Calculated properties

tetragonal Pt₃CaP (space group I4mm), neutral vacancy on the P sublattice (V_P), 25-site supercell by DFT-HSE06 -> density of electronic states g(E) within roughly 0.4 eV on either side of the Fermi level 0.277 states/eV per atom
Ag2GeO3 (space group Cmc21) by DFT-PBEsol -> density of electronic states g(E) within roughly 0.4 eV on either side of the Fermi level 0.154 states/eV per atom
tetragonal CoRuSrAs₂ (space group I-4m2), neutral vacancy on the Sr sublattice (V_Sr), 25-site supercell by DFT-r2SCAN -> density of electronic states g(E) within roughly 0.4 eV on either side of the Fermi level 0.366 states/eV per atom
cubic La₄Ge₃ (space group I-43d), neutral Ge self-interstitial (Geᵢ), 28-site supercell by r2SCAN+SOC -> density of electronic states g(E) within roughly 0.4 eV on either side of the Fermi level 0.427 states/eV per atom